Calculated properties

Compound & Functional & Minimum adsorbate–surface O–Ti distance [Å] & d(O–O) in the adsorbate [Å] \\
\hline
O2 on N/Ti-terminated TiN(100) & rev-vdW-DF2 & 1.93 & 1.42 \\